Simulation summary

HSE06 ΔSCF on r²SCAN geometries gives an In atom (with a share of the trapped electrons; neighbours O at 2.06, 2.08 and 2.15 Å; nearest metal In at 2.77 Å; 2.06 Å from the defect) at an O vacancy holding one H (charge -1; as H on metal; the missing O was bonded to 2 In and 1 Zn; nearest metals In at 2.1 Å, In at 2.1 Å, Zn at 2.2 Å, Zn at 2.7 Å and Zn at 3.6 Å) in InGaZnO4 (amorphous, low density, 4.75 g/cm³) (remark: not checked against measurements; a learned potential made the glass; metals trap two of the electrons, and in HSE06 such forms are almost never as stable as charge +1; without the cell's charged background, about 0.2 eV higher per unit of positive charge) a core-level In 3d binding-energy shift (relative to its element's mean in the defect-free film) of -0.10 eV.

r²SCAN ΔSCF gives an In atom (with a share of the trapped electrons; neighbours O at 2.14, 2.17, 2.34 and 2.45 Å; nearest metal Zn at 2.62 Å; 1.8 Å from the defect) at an O vacancy (charge 0; the missing O was bonded to 2 In and 2 Zn; nearest metals Zn at 1.7 Å, In at 1.8 Å, In at 2.5 Å, Zn at 2.6 Å and Zn at 3.5 Å) in amorphous multicomponent oxide with In, Ga and Zn cations in a mole ratio of 1:1:2 (remark: not checked against measurements; a learned potential made the glass) a core-level In 3d binding-energy shift (relative to its element's mean in the defect-free film) of -0.37 eV.

HSE06 ΔSCF on r²SCAN geometries gives an In atom (neighbours O at 2.09, 2.12, 2.21 and 2.23 Å; H at 1.74 Å; nearest metal Zn at 3.28 Å; 1.74 Å from the defect) at interstitial H (charge -1; as H on metal; nearest metals In at 1.7 Å, Zn at 2.3 Å, Ga at 3.0 Å, In at 3.4 Å and In at 3.4 Å) in amorphous In-Ga-Zn oxide (In:Ga:Zn = 2:1:1) (remark: not checked against measurements; a learned potential made the glass; usually not the lowest form at this charge; without the cell's charged background, about 0.2 eV higher per unit of positive charge) a core-level In 3d binding-energy shift (relative to its element's mean in the defect-free film) of -0.57 eV.

LAK ΔSCF on r²SCAN geometries predicts that an In atom (with a share of the trapped electrons; neighbours O at 2.12, 2.19, 2.39 and 2.42 Å; nearest metal In at 3.10 Å; 1.85 Å from the defect) at an O vacancy (charge 0; the missing O was bonded to 3 In; nearest metals In at 1.8 Å, In at 1.9 Å, In at 2.5 Å, In at 3.2 Å and Zn at 3.5 Å) in amorphous multicomponent oxide with In, Ga and Zn cations in a mole ratio of 2:1:2 (remark: not checked against measurements; a learned potential made the glass) has a core-level In 3d binding-energy shift (relative to its element's mean in the defect-free film) of -0.51 eV.

HSE06 ΔSCF on r²SCAN geometries gives an In atom (with a share of the trapped electrons; neighbours O at 2.12, 2.12, 2.23, 2.33 and 2.64 Å; nearest metal In at 2.78 Å; 3.52 Å from the defect) at interstitial H (charge -1; as a hydroxyl; nearest metals Zn at 2.5 Å, Ga at 2.5 Å, Zn at 2.5 Å, In at 2.6 Å and In at 2.8 Å) in amorphous multicomponent oxide with In, Ga and Zn cations in a mole ratio of 3:1:1 (remark: not checked against measurements; a learned potential made the glass; it may ionize in a larger cell; metals trap two of the electrons, and in HSE06 such forms are almost never as stable as charge +1; includes a lasting rearrangement of the glass; without the cell's charged background, about 0.2 eV higher per unit of positive charge) a core-level In 3d binding-energy shift (relative to its element's mean in the defect-free film) of -0.53 eV.

PBEsol ΔSCF on r²SCAN geometries gives Hg_In in bixbyite indium(III) oxide (charge -1, on the In site with 6 O at 2.13 to 2.23 Å, atom: In with 6 O at 2.12 to 2.21 Å, 3.4 Å from the defect) (remark: such values missed their lab check, which had only other elements) a core-level In 3d binding-energy shift (relative to the same site in the perfect crystal) of -0.42 eV and a core-level In 3d binding-energy shift (relative to the mean over In's sites in the perfect crystal) of -0.45 eV.

HSE06 ΔSCF on r²SCAN geometries gives an In atom (with a share of the trapped electrons; neighbours O at 2.17, 2.18, 2.20 and 2.25 Å; nearest metal Ga at 2.64 Å; 2.79 Å from the defect) at interstitial H (charge -1; as a hydroxyl; nearest metals Ga at 2.7 Å, In at 2.7 Å, In at 2.8 Å, In at 2.9 Å and In at 3.1 Å) in amorphous multicomponent oxide with In, Ga and Zn cations in a mole ratio of 2:2:1 (remark: not checked against measurements; a learned potential made the glass; metals trap two of the electrons, and in HSE06 such forms are almost never as stable as charge +1; without the cell's charged background, about 0.2 eV higher per unit of positive charge) a core-level In 3d binding-energy shift (relative to its element's mean in the defect-free film) of -0.61 eV.

LAK ΔSCF on r²SCAN geometries gives a metal with a share of the trapped electrons at an O vacancy (charge 0) in amorphous multicomponent oxide with In, Ga and Zn cations in a mole ratio of 4:2:3 (remark: not checked against measurements; a learned potential made the glass; some sites may ionize in a larger cell; some sites include a lasting rearrangement of the glass) a core-level In 3d binding-energy shift (relative to its element's mean in the defect-free film, mean over 21 sites where that is In) of -0.35 eV, a core-level In 3d binding-energy shift (relative to its element's mean in the defect-free film, lowest of 21 sites where that is In) of -0.91 eV, a core-level In 3d binding-energy shift (relative to its element's mean in the defect-free film, highest of 21 sites where that is In) of 0.06 eV, a scatter (1σ) of the core-level In 3d binding-energy shift (over 21 sites where that is In) of 0.26 eV, a core-level In 3d binding-energy shift (relative to its element's mean in the defect-free film, mean over the 3 sites where it's bonded to 3 O) of -0.18 eV and a core-level In 3d binding-energy shift (relative to its element's mean in the defect-free film, mean over the 11 sites where it's bonded to 4 O) of -0.35 eV.

LAK ΔSCF on r²SCAN geometries gives a random atom in amorphous In-Ga oxide (In:Ga = 2:1) (defect-free) (remark: not checked against measurements; a learned potential made the glass) a core-level In 3d binding-energy shift (relative to its element's mean in the defect-free film, highest of 4 sites) of -0.02 eV, a scatter (1σ) of the core-level In 3d binding-energy shift (over 4 sites) of 0.03 eV, a core-level O 1s binding-energy shift (relative to its element's mean in the defect-free film, mean over 16 sites) of 0.20 eV, a core-level O 1s binding-energy shift (relative to its element's mean in the defect-free film, lowest of 16 sites) of -0.72 eV, a core-level O 1s binding-energy shift (relative to its element's mean in the defect-free film, highest of 16 sites) of 1.06 eV and a scatter (1σ) of the core-level O 1s binding-energy shift (over 16 sites) of 0.58 eV.

HSE06 ΔSCF on r²SCAN geometries gives a metal with a share of the trapped electrons at interstitial H (charge -1; with two electrons trapped on metals) in amorphous multicomponent oxide with In, Ga and Zn cations in a mole ratio of 4:1:1 (remark: not checked against measurements; a learned potential made the glass; without the cell's charged background, about 0.2 eV higher per unit of positive charge; some sites may ionize in a larger cell; some sites aren't minima in HSE06; most sites include a lasting rearrangement of the glass; most sites are probably less stable than at charge +1) a core-level In 3d binding-energy shift (relative to its element's mean in the defect-free film, mean over 23 sites where that is In) of -0.40 eV, a core-level In 3d binding-energy shift (relative to its element's mean in the defect-free film, lowest of 23 sites where that is In) of -0.86 eV, a core-level In 3d binding-energy shift (relative to its element's mean in the defect-free film, highest of 23 sites where that is In) of 0.16 eV, a core-level In 3d binding-energy shift (relative to its element's mean in the defect-free film, mean over the 4 sites where it's bonded to 3 O) of -0.18 eV, a core-level In 3d binding-energy shift (relative to its element's mean in the defect-free film, mean over the 15 sites where it's bonded to 4 O) of -0.45 eV and a core-level In 3d binding-energy shift (relative to its element's mean in the defect-free film, mean over the 4 sites where it's bonded to 5 O) of -0.42 eV.

r²SCAN ΔSCF gives an In atom (with a share of the trapped electrons; neighbours O at 2.12, 2.14, 2.16 and 2.27 Å; nearest metal In at 2.86 Å; 4.28 Å from the defect) at interstitial H (charge -1; as a hydroxyl; nearest metals Ga at 2.4 Å, Ga at 2.5 Å, In at 2.7 Å, Ga at 2.8 Å and In at 3.0 Å) in amorphous InGaO_x (In/Ga = 3/1) (remark: not checked against measurements; a learned potential made the glass; it may ionize in a larger cell; metals trap two of the electrons, and in HSE06 such forms are almost never as stable as charge +1; includes a lasting rearrangement of the glass; without the cell's charged background, about 0.2 eV higher per unit of positive charge) a core-level In 3d binding-energy shift (relative to its element's mean in the defect-free film) of -0.17 eV.

LAK ΔSCF on r²SCAN geometries predicts that an In atom (neighbours O at 2.11, 2.13, 2.30, 2.32 and 2.33 Å; H at 1.82 Å; nearest metal Zn at 3.03 Å; 1.82 Å from the defect) at an O vacancy holding two H (charge 0; as two H on metals; the missing O was bonded to 4 In; nearest metals In at 1.9 Å, In at 2.2 Å, In at 2.4 Å, In at 2.4 Å and Ga at 3.4 Å) in amorphous In-Ga-Zn oxide (In:Ga:Zn = 3:1:2) (remark: not checked against measurements; a learned potential made the glass) has a core-level In 3d binding-energy shift (relative to its element's mean in the defect-free film) of 0.25 eV.

PBEsol ΔSCF on r²SCAN geometries predicts that an In_Hf-v_O pair in m-hafnia (charge +1, on the O site with 3 Hf at 2.04 to 2.14 Å, atom: In with 6 O at 2.09 to 2.27 Å, part of the defect) (remark: such values missed their lab check, which had only other elements) has a core-level In 3d binding-energy shift (relative to In on Hf's site at charge -1) of 0.80 eV.

HSE06 ΔSCF on r²SCAN geometries gives an In atom (with a share of the trapped electrons; neighbours O at 2.08, 2.11 and 2.26 Å; nearest metal Ga at 2.65 Å; 3.22 Å from the defect) at interstitial H (charge -1; as a hydroxyl; nearest metals Ga at 2.5 Å, Ga at 2.5 Å, Ga at 2.5 Å, In at 2.5 Å and Ga at 3.1 Å) in amorphous InGaO_x (In/Ga = 1/1) (remark: not checked against measurements; a learned potential made the glass; metals trap two of the electrons, and in HSE06 such forms are almost never as stable as charge +1; includes a lasting rearrangement of the glass; without the cell's charged background, about 0.2 eV higher per unit of positive charge) a core-level In 3d binding-energy shift (relative to its element's mean in the defect-free film) of -0.36 eV.

r²SCAN ΔSCF predicts that an In atom (with a share of the trapped electrons; neighbours O at 2.12, 2.21, 2.22, 2.23 and 2.23 Å; nearest metal Zn at 2.91 Å; 2.06 Å from the defect) at an O vacancy (charge 0; the missing O was bonded to 2 In and 1 Zn; nearest metals In at 1.4 Å, In at 2.1 Å, Zn at 2.2 Å, In at 3.2 Å and Zn at 3.3 Å) in amorphous multicomponent oxide with In, Ga and Zn cations in a mole ratio of 5:1:3 (remark: not checked against measurements; a learned potential made the glass) has a core-level In 3d binding-energy shift (relative to its element's mean in the defect-free film) of -0.25 eV.